{"compound": "K2SnNbO6", "space_group": "Fm-3m", "method": "MACE-MPA-0 (machine-learned potential)", "volume per atom [Å³/atom]": 13.9}